According to harmonic transition-state theory on RPBE//rev-vdW-DF2, the surface reaction CH$_{3}$OH_ads → CH$_{3}$O_ads + H_ads on Ru(0001) with 2.9 × 10¹⁴ cm⁻² of preadsorbed PF$_{3}$ (supercell area of 1.02 nm²) has a log10 of the forward rate constant in s⁻¹ (200 °C) of 4.0, a log10 of the forward rate constant in s⁻¹ (300 °C) of 5.6, a log10 of the forward rate constant in s⁻¹ (400 °C) of 6.7 and a log10 of the backward rate constant in s⁻¹ (300 °C, per site at unit coverages) of 2.5.

At the HSE06-D3(BJ) on r²SCAN+rVV10 geometries level, a parallel bilayer of H-WTe2 on PtS2 in AbC AbA stacking (stacking order: bottom → top, anions: uppercase, in-plane lattices: strained to match) (remark: not checked against measurements) shows an electrostatic potential step (vacuum above minus below) of 245.1 mV.